Task: estimate the HSEsol result for Mn₅FePt₂Ni₈ (P1̄) ((001) biaxial strain, ε = -3%).
Answer: density of states within about 0.4 eV of the Fermi level 0.332 states/eV per atom, spin polarisation near the Fermi level -36.49 % and largest spin moment on one atom 3.857 μB

Task: estimate the r2SCAN+rVV10 result for NbCuAl (Imma).
Answer: density of states within about 0.2 eV of the Fermi level 0.478 states/eV per atom

Task: estimate the HSE06 result for YAu5Al2 (I4/mmm).
Answer: calculated band gap 0.00 eV

Q: What does PET-OMAD-S (machine-learned potential) give for PbHgSe₂ (Pnma)?
A: The lowest optical phonon at the zone centre (negative if imaginary) is 18.62 cm⁻¹.

Task: estimate the HSEsol result for BeMg2SeTe2 (Imm2) (-1.2% biaxial strain in the (010) plane).
Answer: calculated band gap 2.27 eV

Q: What does BEEF-vdW give for spinel MgTi₂O₄?
A: The net moment is 0.25 μB per atom.

Task: estimate the HSE06+D3 result for C₄H₆N₂Te₃ (P2₁/c) (remark: doubtful).
Answer: mean electron mass 2.52 electron masses

Q: What does LDA give for IrCoAl₂ (P4/mmm)?
A: The calculated band gap is 0.00 eV.

In experiments on unstrained FePd3 (AuCu3 type, Pm-3m), the ordered moment is 2.73 μB (for Fe, literature value, atomic order possibly incomplete).
Task: estimate the LDA result for L12 FePd₃ (Pm3̄m) (uniaxial strain ε = -1.6% along [110]).
Answer: density of states within about 0.2 eV of the Fermi level 1.039 states/eV per atom, mean Fermi velocity 2.546 10⁵ m/s, spin polarisation near the Fermi level -55.06 %, largest spin moment on one atom 3.210 μB, energy relative to the unstrained cell 2.954 meV/atom and uniaxial stress, positive in tension -4.348 GPa

Q: What does PBEsol give for Ti₂FePdBi₂ (I4̄2d) (external pressure of 2.5 GPa)?
A: The calculated smallest direct gap is 0.813 eV.

Task: estimate the LDA result for Fe₂Ni (Cmcm).
Answer: density of states within about 0.2 eV of the Fermi level 1.218 states/eV per atom, spin polarisation near the Fermi level 13.11 %, largest spin moment on one atom 2.076 μB, magnetocrystalline anisotropy (positive for an easy axis) 0.030 meV/atom, magnetocrystalline anisotropy per volume (positive for an easy axis) 0.461 MJ/m³ and orbital moment of the most magnetic element 0.043 μB

Task: estimate the WC result for YFe2C6 (P6/mmm) (on the lattice of YFe2O6).
Answer: density of states within about 0.2 eV of the Fermi level 0.599 states/eV per atom, spin polarisation near the Fermi level -17.57 % and largest spin moment on one atom 1.934 μB

Task: estimate the LDA result for C8H4N2S2 (P21/c).
Answer: hole mass (harmonic mean over directions) 3.063 m_e

Q: What does r²SCAN give for hexagonal LiIO₃ ([0001] axis strained by +2%, remaining dimensions unchanged)?
A: The hole mass (harmonic mean over directions) is 8.378 m_e.

Task: estimate the PBEsol result for CaBiPO6 (P312).
Answer: static permittivity 12.7

Task: estimate the PBEsol result for CaRhFeGe₂ (I4̄m2).
Answer: energy of formation -0.57 eV per atom

Q: What does HSE06 give for ordered Cd₀.₁₂₅Mg₀.₈₇₅S₀.₇₅Se₀.₂₅ (P3m1) ((0001) biaxial strain, ε = +3%)?
A: The calculated band gap is 3.38 eV.

Q: What does PBEsol give for HgGaSe₂ (I4/mcm)?
A: The volume is 23.0 Å³ per atom.

Task: estimate the PBEsol result for MnCo₂In (Fm3̄m) (remark: without LO-TO splitting).
Answer: top optical phonon 249 cm⁻¹

Q: What does PBEsol give for Mg4CdZnS6 (P2/m)?
A: The hole mass (harmonic mean over directions) is 0.743 m_e.

Q: What does B3PW91 give for ordered GaP₀.₂₅As₀.₂₅Sb₀.₅ (Amm2) (external pressure of 1 GPa)?
A: The calculated smallest direct gap is 1.098 eV.

Q: What does LAK give for HfNb3Si2Ge2 (Pm)?
A: The density of states within about 0.2 eV of the Fermi level is 0.500 states/eV per atom.

Task: estimate the r2SCAN+rVV10 result for LaIrPtSi₂ (P4/nmm).
Answer: density of states within about 0.2 eV of the Fermi level 0.307 states/eV per atom

Task: estimate the rev-vdW-DF2 result for AlSBr (P2₁/m).
Answer: calculated smallest direct gap 2.934 eV